[r2SCAN with HSE06 band edges] scheelite-type CaMoO4, manganese substitutional on molybdenum, in the growth that favours it most (remark: further charges may be stable): ΔHf (EF = E_VBM + Eg/2) = 1.65 eV
[r2SCAN+rVV10] (11-2)-oriented C7H7LaN2O8 surface (P-1), outermost layer H (out of H2O2), subsurface HO (out of H2O), H (out of H2O), H, HO2 (out of H2O2) and H: surface formation energy = 0.33 J/m2
[r2SCAN meta-GGA] beta-HfMo2O8 (C2/c), (11-1) surface, ending in 2 O over O, from the bulk band edges: electron affinity = 5.32 eV
[r2SCAN meta-GGA] (100)-oriented ScNi2 surface (Fd-3m), outermost layer 2 Ni, subsurface Sc: work function φ = 4.26 eV